Calculated properties

| crystal | system | theory | remark | result |
|---|---|---|---|---|
| a single Rh adatom on bare TaC(100) | - | RPBE | the same calculation in r2SCAN+rVV10 missed its lab check on metal adatoms | adatom binding energy relative to the free atom (negative = bound) -4.245 eV |
| the gas-phase reaction Ru(C2H5)Cp(CO)2 + Si(O)(OSiH3)3 → Ru(C2H4)Cp(CO)2 + Si(OH)(OSiH3)3 | second reactant: a molecular model of a non-bridging oxygen, which is an Si-O radical; surface modeled: silica | ωB97M-V//ωB97X-D3(BJ) | not checked against measurements | ΔH_rxn at 298 K -124.7 kJ mol⁻¹; ΔG_rxn (100 °C, 1 bar) -126.2 kJ mol⁻¹; ΔG_rxn (200 °C, 1 bar) -127.4 kJ mol⁻¹; ΔG_rxn (300 °C, 1 bar) -128.8 kJ mol⁻¹; ΔG_rxn (400 °C, 1 bar) -130.5 kJ mol⁻¹ |
| interstitial H near the interface of nitrided SiO2 on 4H-SiC(11-20) | 3.8 Å into the amorphous SiO2 from interface 2, bonded to 1 N at charge +1, bonded to 1 Si at charge -1, Fermi level at the VBM of 4H-SiC, against H2 molecules | HISS | one site in one model; its depth differs with its charge; not checked against measurements | ΔE_f, charge state +1 -1.69 eV |
| P21/c monoclinic HfO2 with cation-site V (3.12%) and anion-site N (1.56%) | cell and ions relaxed to zero stress, single Hf31VO63N SQS cell | r²SCAN+rVV10 | - | effective coordination number of nitrogen 1.0; mean bond length around N 1.622 Å |